[r²SCAN] MoN (space group Pnma), He migration by the interstitial mechanism (remark: not checked against measurements): classical migration barrier in the [010] direction (no zero-point correction) = 0.99 eV, ZPE-corrected diffusion barrier along [010] = 0.96 eV
[r²SCAN+rVV10 on rescaled r²SCAN geometries] Ir1 Si1 (space group Pnma, #62), interstitial chlorine (Cl_i) diffusion (remark: not checked against measurements; the small cell strains the interstitial, raising its energy; the small cell strains the saddle, raising its energy): classical migration barrier in the [010] direction (no zero-point correction) = 1.09 eV, ZPE-corrected migration barrier in the [010] direction (ZPE from r2SCAN) = 1.06 eV